| formula | symmetry | method | remark | log10 of the dissolved acceptor atoms per cm³ |
|---|---|---|---|---|
| SnTi4O10 | P-1 | py-sc-fermi, on r2SCAN's energies with HSE06's band edges | or more | 21.1 |